First-principles data

transition-state theory on rev-vdW-DF2//r2SCAN+rVV10 run on bare Cu(111) slab, reaction HfCl4 → HfCl3* + Cl* at a full inhibitor layer of imidazole (bound by imidazole → C3H3N2* + ½ H2; 6.1 per nm²), less one molecule per cell,, 1.48 nm² supercell, gas pressure 10 Pa (remark: not checked against measurements; with estimated vibrations) finished: common logarithm of the forward reaction rate coefficient (per second, from the adsorbed state) at 250 °C = -1.3
optB88-vdW//r2SCAN+rVV10 run on a-HfO₂ (6.7 OH/nm²), reaction HfCl4 → HfCl3* + Cl* at a full inhibitor layer of FC6H4NH2 (bound by FC6H4NH2 + OH* → C6H5NF* + H2O; 3.3 per nm²), cell footprint 1.19 nm² (remark: not checked against measurements; one patch of a glass that a learned potential made) finished: reaction energy from the separated reactants to the adsorbed products = -1.52 eV
transition-state theory on r2SCAN+rVV10 run on TiN(111), with a full layer of O in the places of the next N, and H on one O in three, reaction O-H* + Ru(tmm)(CO)3 → O-Ru(CO)3(tmm·H)* (Ru(tmm)(CO)3 = tricarbonyl(trimethylenemethane)ruthenium) at a full inhibitor layer of 3-hexyne (bound by hexyne + H* → C6H11*; 3.1 per nm²), less one molecule per cell,, 1.62 nm² cell, gas at 10 Pa (remark: not checked against measurements; from a constrained structure, not a true saddle; with estimated vibrations) finished: log10 of the frequency factor for reaction of the adsorbed molecule in s⁻¹ at 250 °C = 13.3, common logarithm of the forward reaction rate coefficient (per second, from the adsorbed state) at 250 °C = -16.7
transition-state theory on r2SCAN+rVV10 run on a-SiO₂ (4.1 OH/nm²), reaction O-H* + GaCl3 → O-GaCl2* + HCl at a full inhibitor layer of (dimethylamino)trimethylsilane (bound by SiMe3(NMe2) + H* → SiC3H9* + C2H7N; 2.8 per nm²), less one molecule per cell,, 1.45 nm² supercell, gas pressure 10 Pa (remark: not checked against measurements; one patch of a glass that a learned potential made; the slab has a lower form; with estimated vibrations) finished: log10(r_net / s⁻¹) per site at 150 °C, competing reactions neglected = 3.1, log10(r_net / s⁻¹) per site at 250 °C, competing reactions neglected = 2.5, log10(r_net / s⁻¹) per site at 350 °C, competing reactions neglected = 2.0
transition-state theory on optB88-vdW//r2SCAN+rVV10 run on a-Al₂O₃ (7.2 OH/nm²), reaction C10H23OSi* + H2 → C10H24OSi + H* at a full inhibitor layer of (dimethylamino)dimethyl(octyl)silane (bound by SiMe2(nOct)(NMe2) + H* → SiC10H23* + C2H7N; 2.7 per nm²), 1.11 nm² supercell, gas pressure 10 Pa (remark: r2SCAN+rVV10 missed its lab check on layers' densities and losses; crowded by its periodic images; includes a surface proton's move; one patch of a glass that a learned potential made; the loss may only thin the layer; the slab has a lower form) finished: log10(r_net / s⁻¹) per site at 150 °C, competing reactions neglected = -25.7, log10(r_net / s⁻¹) per site at 250 °C, competing reactions neglected = -18.7, log10(r_net / s⁻¹) per site at 350 °C, competing reactions neglected = -13.9, log10(r_net / s⁻¹) per site at 450 °C, competing reactions neglected = -10.6
transition-state theory on rev-vdW-DF2//r2SCAN+rVV10 (no better than guessing on published processes) run on bare Cu(111) versus amorphous Al2O3 with 7.2 F per nm², initial uptake of tetrakis(ethylmethylamido)hafnium with no inhibitor, precursor at 10 Pa (remark: this method missed its lab check on sticking probabilities; first steps on ideal surfaces, not a film's selectivity; one patch of a glass that a learned potential made; the slab has a lower form; this approach missed its lab check on selectivity; uptake on Cu(111) may be too high; uptake on fluorinated Al2O3 may be too high) finished: log10 uptake-rate selectivity of Cu(111) over fluorinated Al₂O₃ at 150 °C = 0.0, log10 uptake-rate selectivity of Cu(111) over fluorinated Al₂O₃ at 250 °C = -0.4, log10 uptake-rate selectivity of Cu(111) over fluorinated Al₂O₃ at 350 °C = -1.4
r2SCAN+rVV10 run on bare W(110) slab, (cyclopentadienyl)tris(dimethylamido)hafnium adsorbed on a full inhibitor layer of aniline (bound by aniline → C6H6N* + ½ H2; 2.7 per nm²), cell footprint 1.48 nm² (remark: not checked against measurements) finished: adsorption energy for molecular (undissociated) adsorption, negative if favorable = -0.97 eV
transition-state theory on optB88-vdW//r2SCAN+rVV10 run on bare Ru(0001) slab, reaction Ru(acac)3 → C15H20O6Ru* + H* (by C-H scission; Ru(acac)3 = tris(acetylacetonato)ruthenium) at a full inhibitor layer of bis(dimethylamino)dimethylsilane (bound by SiMe2(NMe2)2 → SiC6H17N2* + ½ H2; 1.9 per nm²), less one molecule per cell,, 1.57 nm² supercell, gas pressure 10 Pa (remark: not checked against measurements; from a constrained structure, not a true saddle; the top may be a constrained point on the way into the layer; with estimated vibrations) finished: Arrhenius activation energy referenced to the adsorbed state at 250 °C = 1.00 eV, common logarithm of the forward reaction rate coefficient (per second, from the adsorbed state) at 250 °C = 2.5, log10 of the backward rate constant (s⁻¹) at 250 °C = -1.6, log10 of the reaction probability per impingement at T = 250 °C = -3.2
optB88-vdW//r2SCAN+rVV10 run on amorphous Si3N4 with 4.3 NH2 and 4.3 NH per nm², reaction [C8H17O3P]H* + MoO2Cl2 → [C8H17O3P]MoO2Cl* + HCl at a full inhibitor layer of octylphosphonic acid (bound by OctPO3H2 + NH2* → PC8H18O3* + NH3; 4.3 per nm²), less one molecule per cell,, 1.16 nm² cell (remark: not checked against measurements; an unconfirmed saddle; its edge-sharing tetrahedra may be unusually reactive; one patch of a glass that a learned potential made; the reference layer relaxed to a lower form; the slab has a lower form) finished: transition-state energy relative to the separated reactants = -0.06 eV, ΔE‡ (from the adsorbed state) = 0.60 eV